With r²SCAN, we obtain for Cu3TaS3Te [R3m] (-2% uniaxial strain along [1-100]) a computed band-gap energy of 1.70 eV.

Calculations on trigonal Zn₇CdO₈ [P3m1] with MS0 yield an effective mass of electrons of 0.15 m0.